Simulation summary

NaSeAsS (space group Cc), neutral As vacancy, 32-atom cell, from the pure elements by r²SCAN → ΔE_f 1.85 eV
(110)-oriented Rh3NbTi2 surface (space group P4/mmm, no. 123), 6.2-Å-thick slab by HSEsol+SOC → computed bandgap energy 0.00 eV